Task: estimate the PET-OMAD-S+D3(BJ) (machine-learned potential) result for Mo incorporated on the Re sublattice in BaSrLiReO6 (F-43m) (site fraction 1/4).
Answer: energy of substitution -0.22 eV

Q: What does HSE06@PBE give for a (100) slab of HZO (HfZrO4) (Pmmn) (5.4 Å slab)?
A: The computed electronic band gap is 4.32 eV.

Task: estimate the PBEsol result for Ba3SnO5 (I4/mcm).
Answer: G_H 34.99 GPa, Young's modulus (Voigt–Reuss–Hill average) 89.51 GPa, C11 105.8 GPa, C12 32.55 GPa, C13 54.75 GPa and C33 121.0 GPa

Task: estimate the PBE result for TiNbN2 (P-6m2).
Answer: minimum optical phonon frequency ω_min at the Γ point (imaginary modes negative) 210.3 cm^-1

Task: estimate the HSE06@PBE result for Mg3SSe2(10-10) surface (P-3m1) (13.1 Å slab).
Answer: computed electronic band gap 1.76 eV

Task: estimate the PBEsol result for Co3Pt (Pm-3m).
Answer: computed electronic band gap 0.00 eV

Task: estimate the PBE+D4 result for a sheet of Sb2Se2Te (R-3m) (1 layer).
Answer: cleavage energy E_cl 0.41 J/m²

Q: What does PBEsol give for bcc iron(111) surface (4.0 Å slab)?
A: The mean distance to the closest neighbouring atom is 2.301 Å, the height difference between the highest and lowest nuclei in the film is 3.061 Å and the shortest interatomic distance d_min is 2.275 Å.

Experimentally, WSi2 (I4/mmm) has a work function of 4.7 eV (300 K).
Q: What does r2SCAN give for C11b tungsten disilicide(001) surface (11.7 Å slab)?
A: The electron work function is 4.58 eV.

Task: estimate the MACE-MPA-0 (machine-learned potential) result for BaSrTiSnO6 (Pmmm).
Answer: G_H 88.21 GPa, Young's modulus (Voigt–Reuss–Hill average) 220.9 GPa, largest normal-mode wavenumber at the simulation cell's Brillouin-zone center 705.4 cm^-1, isotropic Poisson ratio (VRH) 0.252, longitudinal sound speed in the polycrystalline material 6.642 km s⁻¹ and polycrystalline transverse sound velocity 3.823 km s⁻¹

Q: What does PBE+D3(BJ) give for InGaPSb(11-20) surface (P3m1) (4.3 Å slab)?
A: The CBM depth below vacuum is 3.61 eV.

Q: What does r2SCAN give for SnSi3(100) surface (Pmma) (5.9-Å-thick slab passivated with hydrogen)?
A: The computed direct band gap is 1.466 eV.

Task: estimate the PBE result for a neutral Sr vacancy in LiSrTiH6 (F-43m) (36-atom cell).
Answer: total magnetic moment per cell 1.999 μ_B and maximum local spin moment 0.440 μ_B

Q: What does PBE+D3(BJ) give for an isolated sheet of palladium diarsenide (PdAs2) (I4/mmm) (N = 3 layers) (remark: doubtful)?
A: The cleavage energy E_cl is 1.11 J/m².

Task: estimate the PBEsol result for a (010)-oriented film of vanadia (V2O5) (roughly 12 angstroms thick).
Answer: lattice parameter along the a axis 3.540 Å, b lattice parameter 4.336 Å, mean distance to the closest neighbouring atom 1.692 Å and distance between the outermost atomic planes 10.12 Å

Task: estimate the PBEsol result for TiRuO4 (Cmmm).
Answer: E_form -2.04 eV/atom

Task: estimate the PBE result for a (010)-oriented film of AlBN2 (approximately 10 Å thick, indexed in the unit cell of the ordered structure).
Answer: lattice parameter along the a axis 2.837 Å, b lattice parameter 4.580 Å, mean distance to the closest neighbouring atom 1.664 Å and distance between the outermost atomic planes 8.184 Å

Q: What does PBEsol give for Ta2NbSi6(001) surface (C222) (19.7 Å slab)?
A: The electron work function is 4.24 eV.

Task: estimate the HSE06 result for BST50 (BaSrTi2O6) (Fm-3m) (remark: doubtful: it includes the strain energy of another functional's geometry).
Answer: SrTiO3–BaTiO3 mixing energy (I4/mcm endmembers as reference) 6.137 meV/atom

When Cu (Fm-3m) is measured, a = 3.61 Å (cubic) and the density is 8.93 g/cm³ (wire).
Q: What does r2SCAN give for fcc copper?
A: The lattice parameter along the a axis is 3.577 Å, the mass per unit volume is 9.225 g/cm^3, the mean distance to the closest neighbouring atom is 2.529 Å and the shortest interatomic distance d_min is 2.529 Å.

Q: What does PBE give for a neutral Mg vacancy in cubic perovskite RbMgF3 (Pm-3m) (35-atom cell)?
A: The mean outward relaxation of the nearest neighbours around the defect is 0.257 Å and the maximum atomic displacement in the host lattice is 0.259 Å.

Q: What does PBE0@PBE give for Cd2PI(11-20) surface (P3m1) (6.5 Å slab)?
A: The CBM depth below vacuum is 3.21 eV.

Q: What does optB88-vdW give for B2NP (P3m1)?
A: The computed direct band gap is 1.130 eV.

Q: What does PBE give for Nb2AsP(100) surface (Imm2) (8.4 Å slab)?
A: The electron work function is 4.57 eV.